First-principles data

crystal & symmetry & case & method & remark & result \\
\hline
the reaction Ni(CH2CHCH2)2* → Ni(CH2CHCH2)* + CH2CHCH2* on Al/Ni-terminated NiAl(110) precovered with 2.1 CH2CHCH2 per nm² & - & 0.94 nm² cell & RPBE//rev-vdW-DF2 & - & transition-state energy referenced to the vapour-phase reactant 1.37 eV; ΔΔE_TS (covered − clean, each vs. gas phase) 0.88 eV \\
Mo & Im-3m, no. 229 & N_i–P_Mo defect pair, 108-atom host supercell, defects separated by 2.84 Å, no host atom adjacent to both, 5 molybdenum atoms next to the nitrogen & r2SCAN & - & change in total relaxation volume on association of the two defects 2.3 Å3; greatest distance moved by a host atom 0.34 Å; Bader charge on N -1.44 e; minimum N-Mo distance 1.93 Å; Bader charge on P -0.94 e; minimum P-Mo distance 2.48 Å \\
single Zn atom adsorbed on Fe(100) & - & - & RPBE & the same calculation in r2SCAN+rVV10 missed its lab check on barriers & hopping barrier along the easiest diffusion direction 0.265 eV; exchange-mechanism migration barrier of the adatom at the surface 0.608 eV \\
polar orthorhombic (Pca21) ZrO2 with Al on 12.5% of the cation sites and compensating vacancies on 3.12% of the O sites & - & (111) film at +2% biaxial strain, one quasi-random Zr28Al4O62 cell, uniform polarization reversal with oxygen crossing the cation planes, through Pbcm & r²SCAN+rVV10 & this method missed its lab check; the polar phase is strongly distorted; real films switch at far lower fields & intrinsic Ec from the steepest slope of the path (forward) 17.2 MV/cm; intrinsic coercive field from the maximum slope of the switching path, backward 12.2 MV/cm \\